{"formula": "HfMo4C5", "sg": "I4/m", "xc": "r2SCAN", "volume [Å^3/atom]": 10.8}
{"formula": "MgCN2", "sg": "R-3m", "xc": "r2SCAN", "volume [Å^3/atom]": 10.8}